{"formula": "the first transition state in the aqueous cleavage of the Si-O bond of Si(OH)-O at a corner of the cube Si8O12, whose other corners bear H (a cluster model of SiO2) by HF", "case": "3 further explicit waters, etchant at 1 mol/L, associative path; at this point: Si-F forms and H transfer", "xc": "ωB97M-V/SMD//B3LYP-D4", "WBI of the Si–O bond to the leaving group": 0.58, "intrinsic atomic orbital partial charge on the central silicon atom [e]": 1.91, "IAO partial charge of the leaving oxygen atom [e]": -1.02, "forming-bond Si–F Wiberg index": 0.35}
{"formula": "cubic Y2O3", "case": "O-Si pair (O_i–Si_Y), charge +1, C1 symmetry, local vibrational mode: the 2nd highest of 5, mainly a stretch of O-Si", "xc": "DFT-r2SCAN", "remark": "its lab check passed, but had no case like this", "change in harmonic wavenumber when the defect's silicon-28 atom is replaced by silicon-30 [cm-1]": -12.7, "harmonic wavenumber shift Δν for ¹⁸O-for-¹⁶O substitution at one oxygen atom 1.65 Å from the defect's silicon [cm-1]": -15.7}
{"formula": "O vacancy with 2 N in place of 2 O beside it near the interface of Al2O3 on As-terminated In0.5Ga0.5As(001)", "case": "1.0 Å inside the amorphous Al2O3 layer from interface 1, the top As-terminated (001) In0.5Ga0.5As face", "xc": "HISS", "remark": "one site in one model; one charge is only metastable; the glass itself may hold the carrier; includes a wider rearrangement of the stack; its depth differs with its charge; the same calculation in HSE06 missed its lab check", "0/-2 CTL relative to the In0.5Ga0.5As VBM [eV]": 1.31}
{"formula": "interstitial O near the interface of amorphous HfO2 on amorphous In2O3", "case": "3.4 Å into the amorphous HfO2 from interface 2, bonded to 3 Hf + 1 O at charge 0, bonded to 3 Hf at charge -2", "xc": "DFT-HSE06", "remark": "one site in one model; this method missed its lab check", "isotropic HFCC (17O) of the atom with the largest spin population, charge state -1 [MHz]": -55.0}
{"formula": "gaseous Rh(EtCp)(CO)", "case": "name: carbonyl(ethylcyclopentadienyl)rhodium", "xc": "G0W0@ωB97X-D3(BJ)//ωB97X-D3(BJ)", "remark": "not checked against measurements; a ground state's spin is unsure", "vertical ionization energy from occupied level 1 (counted from the HOMO, degenerate levels as one) [eV]": 6.7, "vertical ionization energy from occupied level 2 (counted from the HOMO, degenerate levels as one) [eV]": 7.8, "vertical ionization energy from occupied level 3 (counted from the HOMO, degenerate levels as one) [eV]": 8.5, "vertical ionization energy from occupied level 4 (counted from the HOMO, degenerate levels as one) [eV]": 9.2, "vertical ionization energy from occupied level 5 (counted from the HOMO, degenerate levels as one) [eV]": 9.6, "vertical ionization energy from occupied level 6 (counted from the HOMO, degenerate levels as one) [eV]": 10.1}
{"formula": "α-cristobalite SiO2(101) surface with 4.9 single silanol groups per nm²", "case": "band of the O-H stretch of hydrogen-bonded OH bonded to Si (2 modes per cell) at the reacting site before the step B-O-H* + HfCl4 → B-O-HfCl3* + HCl (earlier: BCl3 binds at O-H and loses Cl as HCl, then H2O replaces the grafted group's Cl with OH, releasing HCl (twice)), A_cell = 1.6 nm²", "xc": "DFT-PBEsol", "remark": "not checked against measurements", "out-of-plane IR intensity per cell [km/mol]": 200}
{"formula": "aqueous cleavage of the B-N bond of B(OH)2-NHBH2 (a cluster model of boron nitride) by water", "case": "pure water, 3 explicit water molecules added, via the associative pathway", "xc": "PBE0-D3(BJ)/SMD//B3LYP-D4", "remark": "this method missed its lab check; a lower path may exist", "common logarithm of the transition-state theory (TST) rate per bond per second in pure water at 25 °C": -3.7}
{"formula": "a-In-Ga-O (cation ratio In:Ga = 3:1)", "case": "O atom (neighbours Ga at 1.86 Å (which has 4 O), In at 2.23 Å (5 O), In at 2.26 Å (6 O), In at 2.59 Å (6 O); 2.4 Å from the defect) at an O vacancy (charge +2; the missing O was bonded to 3 In and 1 Ga; nearest metals In at 1.9 Å, In at 2.2 Å, Ga at 2.4 Å, In at 2.6 Å and In at 3.3 Å), broadened by 1 eV, energy scale aligned to the experimental peak of ZnO", "xc": "r²SCAN with a full core hole", "remark": "such values missed their lab check; a learned potential made the glass", "O K-edge absorption onset at a cross section of 0.25 Mb [eV]": 531.81, "O K-edge absorption centroid position in the 528–548 eV window [eV]": 538.16, "E_peak (O K-edge XAS, peak 1 of 3) [eV]": 533.2, "absorption peak position E_peak at the O K edge (peak 2 of 3) [eV]": 539.1, "O K-edge photoabsorption peak location (no. 3 of 3) [eV]": 542.4}
{"formula": "amorphous indium gallium zinc oxide with an atomic ratio of In:Ga:Zn = 1:1:4", "case": "O atom (bonded to 1 In and 2 Ga; 2.86 Å from the defect) at an O vacancy with one H 3.0 Å away (charge -1; as H on metal; the missing O was bonded to 1 In and 2 Zn; the metals nearest to the vacant site are In at 1.5 Å, Zn at 1.7 Å, Zn at 2.6 Å, Ga at 3.1 Å and Zn at 3.1 Å)", "xc": "LAK on r²SCAN geometries", "remark": "such values missed their lab check; a learned potential made the glass; metals trap two of the electrons, and in HSE06 such forms are almost never as stable as charge +1", "¹⁷O quadrupole coupling C_Q (eQV_zz/h) [MHz]": 4.59}
{"formula": "bare Mo(110)", "case": "band of the rock of CH3 bonded to C (mixed with the wag of CH2 bonded to C and three Mo; C-C stretch of CH3 bonded to C; the higher in wavenumber of 2 such; one mode per cell) at the reacting site before the step Et* → CH2=CH2* + H* (earlier: Et is adsorbed alone), 1.1 nm² cell", "xc": "DFT-PBEsol", "remark": "such values missed their lab check in r2SCAN+rVV10", "ω_harm [cm-1]": 1022}
{"formula": "the reaction Cu(hfac)(cod)* → Cu(hfac)* + cod* on Al-terminated θ-CuAl2(001) precovered with 3.8 CH3 per nm²", "case": "1.83 nm² cell, cod: 1,5-cyclooctadiene, hfac: hexafluoroacetylacetonate", "xc": "r²SCAN+rVV10//rev-vdW-DF2", "remark": "the same calculation in rev-vdW-DF2 missed its lab check on clean surfaces' barriers; the surface itself rearranges; a bond is so stretched that an adsorbate may be little more than its pieces; an adsorbed state may be short-lived; it may split as it lands; the saddle has no imaginary mode on a rigid slab; the search may have missed a lower arrangement of the layer; further bonds break past the saddle", "activation energy (Ea) relative to the adsorbed reactant state [eV]": 1.09}
{"formula": "the fourth transition state in the aqueous cleavage of the Ge-O bond of Ge(OH)3-OGe(OH)3 (a cluster model of GeO2) by H3PO4", "case": "1 further explicit water, etchant at 1 mol/L, associative path; at this point: Ge-O breaks", "xc": "ωB97M-V/SMD//B3LYP-D4", "WBI of the Ge–O bond to the leaving group": 0.13, "intrinsic atomic orbital partial charge on the central germanium atom [e]": 1.78, "IAO partial charge of the leaving oxygen atom [e]": -0.82}